Crystal; Case; Theory; Remark; Transition level above valence band of amorphous In2O3 (+3/+2) [eV]
Sn on In's site near the interface of amorphous HfO2 on amorphous In2O3; 3.0 Å into the amorphous In2O3 from interface 1; HISS; "one site in one model; a metastable level in HSE06; the glass itself may hold the carrier; includes a wider rearrangement of the stack; involves a charge at which the stack's own anions bond to each other; the same calculation in HSE06 missed its lab check"; 2.56